Calculated properties

crystal & case & theory & remark & number of the slab's bonds left broken between the atoms that remain, after relaxing & number of new bonds in the slab between the atoms that remain, after relaxing \\
\hline
(2×1)-reconstructed silicon (100) surface with one chlorine atom bonded to each dimer atom & one impact of a neutral 25 eV Kr atom, incident along the normal, aimed at a point 0.1 Å from the highest Si atom, on a line that passes 0.75 Å from Cl 1.9 Å above the top and 0.10 Å from Si at the top, slab at 0 K & PBEsol molecular dynamics & not checked against measurements; one trajectory, not a mean & 4 & 9 \\